First-principles data

We ran r2SCAN+U on BaCl6NaU in P-31c and found that its theoretical minimum direct band gap is 2.57 eV and its theoretical Eg^SOC is 2.38 eV.